DFT results

Calculations on a Zn atom (bonded to 4 O; 3.58 Å from the defect) at interstitial H (charge +1; as a hydroxyl; nearest metals Zn at 2.3 Å, Ga at 2.4 Å, Zn at 2.8 Å, In at 3.0 Å and Ga at 3.1 Å) in amorphous InGaZnO₄ with r2SCAN (remark: such values missed their lab check; a learned potential made the glass; the structure isn't a minimum in HSE06; includes a lasting rearrangement of the glass) yield an electric quadrupole interaction constant C_Q(⁶⁷Zn) of 24.3 MHz and a quadrupolar asymmetry parameter η_Q of 0.26.